| formula | space group | theory | surface formation energy [J/m2] |
|---|---|---|---|
| ZnSb2(104) surface | No. 92 | DFT (r2SCAN) | 0.47 |